Simulation summary

amorphous SiO2 with a methylated surface, used as a model of SiOCH, having 2.8 Si-CH3 and 1.4 OH per square nanometer, reaction O-H* + Hf(MeCp)2Me2 → O-Hf(MeCp)Me2* + MeCpH (Hf(MeCp)2Me2 = dimethylbis(methylcyclopentadienyl)hafnium), supercell area of 1.45 nm²; optB88-vdW//r2SCAN+rVV10 (remark: not checked against measurements; one patch of a glass that a learned potential made; the slab may have a lower form); adsorbed-product state energy with respect to the isolated reactants: -1.35 eV; ΔE_rxn (separated reactants → separated products): -0.71 eV; E_des of the gaseous product: 0.64 eV
gaseous LaH(NHMe)2⁻, doublet, anion of: hydridobis(methylamido)lanthanum; ωB97X-D3(BJ); zero point energy (ZPE): 2.944 eV
amorphous In-Ga-Zn-O (In:Ga:Zn = 2:3:1), Ga atom (bonded to 4 O; 3.76 Å from the defect) at interstitial H (charge -1; as H on metal; nearest metals Ga at 1.6 Å, In at 2.2 Å, Ga at 3.0 Å, Zn at 3.0 Å and Ga at 3.3 Å); LAK on r2SCAN geometries (remark: such values missed their lab check; a learned potential made the glass; usually not the lowest form at this charge; includes a lasting rearrangement of the glass); ⁷¹Ga quadrupolar coupling constant C_Q: -12.4 MHz
a-Al2O3 with an OH site density of 7.2 sites/nm², tricarbonyl(1,3-cyclohexadiene)ruthenium adsorbed, supercell area of 1.11 nm²; transition-state theory on ωB97M-V//r2SCAN+rVV10 (remark: not checked against measurements; one patch of a glass that a learned potential made; the slab has a lower form); molecular desorption activation energy from the local Arrhenius slope at 250 °C: 0.85 eV; log10 of the molecular desorption rate constant in s⁻¹ at 150 °C: 8.2; log10 of the molecular desorption rate constant in s⁻¹ at 250 °C: 10.1; log10 of the molecular desorption rate constant in s⁻¹ at 350 °C: 11.4; log10 of the molecular desorption rate constant in s⁻¹ at 450 °C: 12.4
gas-phase dissociative ionization e⁻ + ReO(OMe) → ReO + OCH3⁺ (rearranged) + 2 e⁻; PBE0-D3(BJ)//ωB97X-D3(BJ) (remark: not checked against measurements; a ground state's spin is unsure; lacks the spin-orbit correction); 0 K thermochemical limit for the reaction: 11.95 eV
reaction Rh(CH2CHCH2)(CO)2(g) + 3/2 N2H4(g) → Rh(s) + 3 HCN(g) + 2 CO(g) + 4 H2(g); r2SCAN+rVV10//rev-vdW-DF2 (remark: this method missed its lab check, putting depositions too far uphill); reaction energy (electronic): 5.21 eV; reaction free energy at 200 °C with each gas at 1 bar: -0.08 eV; reaction free energy at 300 °C with each gas at 1 bar: -0.95 eV; reaction free energy at 400 °C with each gas at 1 bar: -1.82 eV
gas-phase reaction TiF4(AsH3) → TiF4 + AsH3; ωB97M-V//PBE0-D3(BJ) (remark: not checked against measurements); bond strength as the dissociation enthalpy at T = 298 K: 10.9 kJ/mol; Gibbs free energy change of the reaction at 298 K and 1 bar: -24 kJ/mol; Gibbs free energy change of the reaction at 500 K and 1 bar: -50 kJ/mol; Gibbs free energy change of the reaction at 700 K and 1 bar: -77 kJ/mol
amorphous InGaZnO4 (cooled at 270 K/ps), O atom (bonded to 1 In and 2 Ga; 3.71 Å from the defect) at an O vacancy holding one H (charge +1; as H on metal; the missing O was bonded to 1 In, 1 Ga and 2 Zn; nearest metals Ga at 1.9 Å, Zn at 2.4 Å, Zn at 2.5 Å, In at 2.8 Å and Ga at 3.3 Å); r²SCAN (remark: such values missed their lab check; a learned potential made the glass); ¹⁷O quadrupolar coupling constant C_Q: 5.45 MHz; EFG asymmetry parameter η: 0.39
bixbyite indium(III) oxide, F–Si complex (F(O)–Si(In)), q = +2, 6-fold coordinated In site, host In–O bond lengths 2.13–2.23 Å; r²SCAN (remark: such values missed their lab check); O 1s XPS binding energy shift from the pristine host (initial-state approximation, one atom 1.7 Å away from the defect center): 0.90 eV; O 1s XPS binding energy shift from the pristine host (initial-state approximation, one atom 1.8 Å away from the defect center): 0.93 eV; O 1s XPS binding energy shift from the pristine host (initial-state approximation, one atom 1.9 Å away from the defect center): 1.12 eV; O 1s XPS binding energy shift from the pristine host (initial-state approximation, one atom 3.1 Å away from the defect center): 0.98 eV; O 1s XPS binding energy shift from the pristine host (initial-state approximation, one atom 3.2 Å away from the defect center): 0.81 eV; O 1s XPS binding energy shift from the pristine host (initial-state approximation, one atom 3.3 Å away from the defect center): 0.07 eV
dissociation of CHC* into C2* and H* on the Si-terminated HfSi(210) surface (lattice parameters b < c < a); rev-vdW-DF2; TS C···H distance (bond cleavage): 1.87 angstrom; magnitude of the TS imaginary frequency with the slab atoms held fixed: 676 cm⁻¹; net Bader charge of the adsorbate at the transition state: -2.09 e; zero-point vibrational energy correction to the forward reaction barrier: -0.14 eV
MoSi2 (molybdenum disilicide) (I4/mmm), free-standing 0.68 nm thick (110) film, thickness: 3 atomic layers, top-side adsorbate: ordered N at 5.6 atoms/nm², temperature: 300 K, transport direction: [1-10]; RPBE on rescaled r2SCAN geometries (remark: not checked against measurements); conductance per unit width in the ballistic limit (Fermi energy shifted by -0.2 eV): 3.97 G₀/nm; conductance per unit width in the ballistic limit (Fermi energy shifted by -0.1 eV): 3.66 G₀/nm; conductance per unit width in the ballistic limit (Fermi energy shifted by +0.1 eV): 2.90 G₀/nm; conductance per unit width in the ballistic limit (Fermi energy shifted by +0.2 eV): 2.56 G₀/nm
bare Ru(0001) surface, reaction HfCp(NMe2)3 → Hf(C5H5)(NMe2)2* + NMe2* (HfCp(NMe2)3 = (cyclopentadienyl)tris(dimethylamido)hafnium) at a full inhibitor layer of ethanethiol (bound by EtSH → C2H5S* + ½ H2; 6.3 per nm²), less one molecule per cell,, supercell area of 1.57 nm²; r2SCAN+rVV10 (remark: not checked against measurements; from a constrained structure, not a true saddle); TS energy relative to separated reactants: 3.97 eV; barrier height measured from the adsorbed state: 4.75 eV; shift of the transition-state energy by the inhibitor, inhibited less uninhibited surface, each at its best site: 6.46 eV
amorphous In-Ga-Zn oxide (In:Ga:Zn = 1:3:6), O atom (bonded to 1 Ga and 2 Zn; 3.04 Å from the defect) at interstitial H (charge +1; as a hydroxyl; nearest metals Zn at 2.5 Å, Zn at 2.5 Å, In at 2.7 Å, Ga at 2.9 Å and Zn at 3.0 Å); LAK on r2SCAN geometries (remark: such values missed their lab check; a learned potential made the glass; the structure isn't a minimum in HSE06); ¹⁷O quadrupolar coupling constant C_Q: 3.75 MHz
nickel (111) surface with adsorbed NO, A = 0.85 nm²; rev-vdW-DF2 (remark: not checked against measurements); average E_ads at 1.2 adsorbates/nm², negative for exothermic adsorption: -2.66 eV; average E_ads at 4.7 adsorbates/nm², negative for exothermic adsorption: -2.65 eV; average E_ads at 7.1 adsorbates/nm², negative for exothermic adsorption: -2.62 eV; average E_ads at 9.4 adsorbates/nm², negative for exothermic adsorption: -2.59 eV; average E_ads at 11.8 adsorbates/nm², negative for exothermic adsorption: -2.38 eV; average E_ads at 13.0 adsorbates/nm², negative for exothermic adsorption: -2.25 eV
missing N atom near the interface of a SiO2 film on GaN(1-100), 0.6 Å into the GaN from interface 2, at a site bonded to 3 Ga + 1 Si, Fermi level at the VBM of GaN, against N2 molecules; HISS (remark: one site in one model; the defect moves or rebonds away from this site; not checked against measurements); formation energy of the defect with charge q = +1: 0.63 eV; formation energy of the defect with charge q = 0: 4.27 eV
borophosphosilicate glass with three B and two P to 14 Si (modelled as Si28B6P4O75), one N2 molecule, at one cell's bottleneck, in a ring of 9 Si, 2 B and 11 O atoms, centred 1.99 Å from the nearest atom of the undisturbed glass, closest contact N to B 2.56 Å; r2SCAN+rVV10 (remark: not checked against measurements; the glass is a bond-switching model); E_TS − E_gas for permeation (TS: highest point of the easiest path through the glass, gas: free-gas reference state): 0.92 eV; diffusion activation energy E_D (maximum along the most favourable pathway through the glass, measured from the most stable site): 1.20 eV; ΔZPE (permeation barrier): 0.05 eV
benzene adsorbed on 4H-SiC(0001), with one OH on each top Si atom, intact molecule, surface coverage 1.02 nm^-2; RPBE-D3//r2SCAN+rVV10 (remark: not checked against measurements; an idealized termination); E_ad (negative values indicate attraction to the surface): -0.41 eV
transition state for gas-phase abstraction from SiBr4 by atomic hydrogen to give SiBr3 and HBr, doublet pathway; ωB97X-D3(BJ); bond-breaking Si···Br distance: 2.40 angstrom; MBO(Si–Br) for the breaking bond: 0.87; forming H–Br bond length: 1.67 angstrom; Mayer bond order of the forming H-Br bond: 0.48
vacuum-separated ZrO2 (001) slab containing 8 cation layers and constructed from the monoclinic structure (space group P21/c), 2 H2O(ads) per side per cell, cell area 27 Å²; r2SCAN+rVV10 (remark: not checked against measurements); mean nearest-neighbor cation–anion distance in cation layer 1 from the surface (two-face average): 2.148 angstrom; mean nearest-neighbor cation–anion distance in cation layer 2 from the surface (two-face average): 2.141 angstrom; mean nearest-neighbor cation–anion distance in cation layer 3 from the surface (two-face average): 2.142 angstrom; mean nearest-neighbor cation–anion distance in cation layer 4 from the surface (two-face average): 2.142 angstrom
isolated neutral Fe–As atom pair, lowest-lying state found, unrestricted orbitals; scalar-relativistic LDA (remark: unlike r2SCAN's); net unpaired electron count at an internuclear distance of 1 Å: 1; net unpaired electron count at an internuclear distance of 1.8 Å: 1; net unpaired electron count at an internuclear distance of 2 Å: 3
isolated neutral Li–Na atom pair, lowest state found, referenced to the free atoms; scalar-relativistic ωB97M-V (remark: not checked against measurements); interaction potential at an internuclear distance of 1.2 Å: 5.497 eV; interaction potential at an internuclear distance of 1.3 Å: 3.952 eV; interaction potential at an internuclear distance of 1.4 Å: 2.894 eV; interaction potential at an internuclear distance of 1.5 Å: 2.120 eV; interaction potential at an internuclear distance of 1.6 Å: 1.517 eV; interaction potential at an internuclear distance of 1.8 Å: 0.616 eV
reaction PtCl(CO)2(g) → Pt(CO)2(g) + Cl(g); ωB97M-V//ωB97X-D3(BJ) (remark: not checked against measurements); bond dissociation energy D_0: 2.14 eV
cubic indium arsenide (F-43m), P at an interstitial site (P(i)); DD-RSH-CAM (remark: a lower state may be missing; this method missed its lab check); most positive stable charge state: 1 e; minimum stable charge state: 0.00 e
decomposition of surface-bound SiHOH to surface-bound OH and SiH on silicon-terminated Mo3Si(110); RPBE//rev-vdW-DF2 (remark: not checked against measurements); surface reaction energy ΔE, each adsorbate in its own cell: 0.28 eV